Formula; System; Method; Remark; Intrinsic-atomic-orbital (IAO) charge of Al (ground state) [e]
amorphous Al2O3 on amorphous SiO2; "Al atom (bonded to 4 O at 1.72 to 1.80 Å; 2.0 Å from the defect's centre; 3.2 Å into the amorphous Al2O3 from the interface) at an O vacancy with added 2 H (charge +4; 2.4 Å into the amorphous Al2O3 from the interface) in a stack"; DFT-HSE06; "one small model of the interface; includes a wider rearrangement of the stack; an unsure alignment; atoms move off their sites; the passivant doesn't stay bonded at the defect"; 1.39